Computed values

Calculations on a freestanding (100) film of orthorhombic TiO₂ (brookite, space group Pbca) with a thickness of 3 cation layers (pristine surface, indexed using lattice parameters 9.2, 5.4 and 5.1 Å) with r2SCAN+rVV10 (remark: the same calculation in HSE06 missed its lab check; the k-mesh can miss a band edge) yield an ionization energy from the bulk VBM at the surface with the higher vacuum level of 8.20 eV and a bulk-referenced ionization potential on the side with the lower vacuum level of 8.02 eV.

With r2SCAN+rVV10, we obtain for an isolated slab with 8 metal-atom layers built from bulk P21/c HfO₂ in the (110) orientation (uncapped, biaxial strain: +3%) (remark: not checked against measurements; the k-mesh can miss a band edge) an IP (average of both sides) of 6.20 eV, an average electron affinity (EA) of the top and bottom surfaces of 1.90 eV and a theoretical E_gap (counting any surface states) of 4.30 eV.

Calculations on an isolated slab with 6 metal-atom layers built from bulk P21/c Hf₀.₅Zr₀.₅O₂ in the (001) orientation (alternating Hf/Zr atomic layers, clean surfaces) with HSE06 on r2SCAN+rVV10 geometries (remark: not checked against measurements; the k-mesh can miss a band edge) yield an IE (higher-E_vac face) of 8.03 eV, an ionization energy of the surface with the lower vacuum level of 7.93 eV, an EA (higher-vacuum-level surface) of 3.06 eV, an electron affinity of the surface with the lower vacuum level of 2.97 eV and a theoretical E_gap (counting any surface states) of 4.96 eV.

Calculations on an isolated slab with 8 metal-atom layers built from bulk P21/c ZrO₂ in the (011) orientation (NH₃ adsorbed on both faces, 3 per 38 Å² on each) with r2SCAN+rVV10 (remark: the same calculation in HSE06 missed its lab check; sensitive to the arrangement of H; the k-mesh can miss a band edge) yield an ionisation energy from the bulk band edge (mean of both faces) of 4.44 eV.

With one-shot HSE06 on r2SCAN+rVV10 orbitals and geometries, we obtain for a free-standing wurtzite (P6_3mc) AlN(10-10) slab with 6 cation layers (no adsorbates) (remark: not checked against measurements; the k-mesh can miss a band edge) an IP (average of both sides) of 6.46 eV, an average electron affinity (EA) of the top and bottom surfaces of 2.48 eV and a theoretical E_gap (counting any surface states) of 3.97 eV.

With one-shot HSE06 on r2SCAN+rVV10 orbitals and geometries, we obtain for an isolated slab of 6 cation layers cleaved from bulk α-Ga₂O₃ (corundum, R-3c) along the (11-20) plane (pristine surface, indexed using lattice parameters 5.0, 5.0 and 13.4 Å) (remark: this method missed its lab check; the k-mesh can miss a band edge) an ionisation energy from the bulk band edge (mean of both faces) of 9.13 eV.